Simulation summary

Task: estimate the PBEsol result for Sc5HfN6 (C2/m) (-1% uniaxial strain along [100]).
Answer: DOS within ~0.4 eV of EF 0.121 states/eV per atom, strain energy 1.534 meV atom⁻¹ and longitudinal stress in uniaxial tension (+) or compression (−) -4.221 GPa

Task: estimate the rVV10 result for orthorhombic TaS2 (#42) (initial structure Fmm2).
Answer: DOS within ~0.4 eV of EF 0.651 states/eV per atom

Q: What does PBEsol give for orthorhombic Al6NbTi (#67) (at p = 8 GPa)?
A: The DOS within ~0.4 eV of EF is 0.298 states/eV per atom.

Task: estimate the HSE06 result for MnRh7 (Fm-3m).
Answer: DOS within ~0.4 eV of EF 0.754 states/eV per atom, spin polarization near EF 0.19 % and largest on-site spin moment 4.232 μ_B

Q: What does MS-B86bl give for orthorhombic Sn2Ag5Cu5 (#47) (lattice parameters set to Ag5Pd5Sn2 values)?
A: The DOS within ~0.4 eV of EF is 0.304 states/eV per atom.

Q: What does optPBE-vdW give for In5GaN5As (Cm) (+2% biaxial strain in the (001) plane)?
A: The DOS within ~0.4 eV of EF is 0.068 states/eV per atom.

Q: What does r²SCAN give for orthorhombic Ni3CoPd2Ir2Si4 (#42) (chemically ordered, C2)?
A: The DOS within ~0.4 eV of EF is 0.490 states/eV per atom and the ΔE relative to the Fmm2 configuration is -0.398 meV atom⁻¹.

Task: estimate the LAK result for Mg2NbO3 (C2/m) (remark: doubtful: a missing or small moment may come from starting with too little spin, or none).
Answer: DOS within ~0.4 eV of EF 0.328 states/eV per atom

Q: What does r²SCAN give for monoclinic Mo8W2Nb (#12) (-2.4% (010) biaxial strain, out-of-plane dimension fixed)?
A: The DOS within ~0.4 eV of EF is 0.495 states/eV per atom, the strain energy is 39.68 meV atom⁻¹ and the average in-plane stress (tensile positive) is -17.58 GPa.

Q: What does HSE12 give for orthorhombic Ni4Rh3PdAs2P2 (#42)?
A: The DOS within ~0.4 eV of EF is 0.215 states/eV per atom.

Task: estimate the revTPSS result for ScIn2SiS2 (C2/c) (at 1 GPa).
Answer: DOS within ~0.4 eV of EF 0.267 states/eV per atom

Task: estimate the rev-vdW-DF2 result for trigonal Ge8SiC7 (#156) (at p = 2 GPa).
Answer: DOS within ~0.4 eV of EF 0.247 states/eV per atom

Q: What does PBEsol give for monoclinic Ta3HfC2 (#12)?
A: The DOS within ~0.4 eV of EF is 0.512 states/eV per atom.

Task: estimate the HSE03 result for LuScNb2Si2 (P4mm).
Answer: DOS within ~0.4 eV of EF 0.668 states/eV per atom

Task: estimate the r²SCAN+rVV10 result for trigonal Si9C7 (#156) (at p = 8 GPa).
Answer: DOS within ~0.4 eV of EF 0.155 states/eV per atom

Task: estimate the r²SCAN result for orthorhombic Mo2V4MnTi (#59) (-0.8% (001) biaxial strain).
Answer: DOS within ~0.4 eV of EF 1.021 states/eV per atom, strain energy 1.639 meV atom⁻¹ and average in-plane stress (tensile positive) -2.258 GPa

Q: What does OFR2 give for monoclinic Ni4Ru2WMoSi10 (#5)?
A: The DOS within ~0.4 eV of EF is 0.374 states/eV per atom.

Q: What does SOGGA11 give for orthorhombic Cu6Ni5Mn (#71) (at p = 9 GPa)?
A: The DOS within ~0.4 eV of EF is 1.031 states/eV per atom, the spin polarization near EF is -10.18 % and the largest on-site spin moment is 3.201 μ_B.

Q: What does rMS-RPBEl give for TiAl2 (I41/amd) (+1.5% biaxial strain in the (001) plane, other dimensions held)?
A: The DOS within ~0.4 eV of EF is 0.445 states/eV per atom.

Task: estimate the rVV10 result for trigonal NbSn2TiTe8 (#156).
Answer: DOS within ~0.4 eV of EF 0.697 states/eV per atom, G_VRH 12.59 GPa, modulus of elasticity (Hill average) 33.54 GPa, elastic stiffness constant C11 64.89 GPa, elastic stiffness constant C12 25.24 GPa and elastic stiffness constant C13 21.94 GPa

Q: What does HSE06 give for monoclinic BiGa2Pd8 (#12)?
A: The DOS within ~0.4 eV of EF is 0.318 states/eV per atom.

Q: What does PBEsol give for CuVO3 (Im-3) (+1.6% biaxial strain in the (111) plane)?
A: The DOS within ~0.4 eV of EF is 0.564 states/eV per atom, the strain energy is 4.539 meV atom⁻¹ and the average in-plane stress (tensile positive) is 5.165 GPa.

Q: What does PBEsol give for Mg2Hf2SbAs (Cmcm) (+1% biaxial strain in the (001) plane, other dimensions held)?
A: The DOS within ~0.4 eV of EF is 0.421 states/eV per atom, the strain energy is 2.718 meV atom⁻¹ and the average in-plane stress (tensile positive) is 2.026 GPa.

Q: What does rev-vdW-DF2 give for monoclinic CuAsN2 (#5)?
A: The DOS within ~0.4 eV of EF is 0.426 states/eV per atom.

Task: estimate the rVV10 result for tetragonal Ni3Fe (#123) (remark: not the ground state).
Answer: DOS within ~0.4 eV of EF 1.364 states/eV per atom, spin polarization near EF -9.63 %, largest on-site spin moment 2.900 μ_B, magnetocrystalline anisotropy energy E_MCA (positive favors an easy axis) -0.004 meV atom⁻¹, MCA energy density (+ easy axis, − easy plane) -0.052 MJ/m³ and μ_orb of the most magnetic element 0.065 μ_B
When Fe0.25Ni0.75 (Pm-3m) is measured, the ordered moment is 3.1 μB (single crystal, for Fe, 300 K, atomically ordered, neutron scattering). When Ni3Fe (Pm-3m) is measured, the magnetic anisotropy constant is -0.0025 MJ/m³ (slowly cooled, ordered).

Task: estimate the r²SCAN result for Bi2Ir2O7 (Fd-3m).
Answer: DOS within ~0.4 eV of EF 0.335 states/eV per atom

Task: estimate the SCAN result for cubic ZnCuScMg (#216).
Answer: DOS within ~0.4 eV of EF 0.500 states/eV per atom

Q: What does LDA give for rhombohedral Sn3Cd4Se2Te5 (#160)?
A: The DOS within ~0.4 eV of EF is 0.195 states/eV per atom.

Q: What does r²SCAN give for orthorhombic CuGeP2 (#25)?
A: The DOS within ~0.4 eV of EF is 0.316 states/eV per atom and the ΔE relative to the I-42d configuration is -21.74 meV atom⁻¹.

Q: What does LDA give for Co6Cu2AgAl6 (Fmmm)?
A: The DOS within ~0.4 eV of EF is 0.783 states/eV per atom, the spin polarization near EF is -47.60 % and the largest on-site spin moment is 1.069 μ_B.

Q: What does LDA give for tetragonal Sn3Hg3S2Te4 (#99)?
A: The DOS within ~0.4 eV of EF is 0.341 states/eV per atom.

Q: What does HSE06 give for orthorhombic Ti12CO3N2 (#35) (at p = 2.5 GPa)?
A: The DOS within ~0.4 eV of EF is 0.364 states/eV per atom.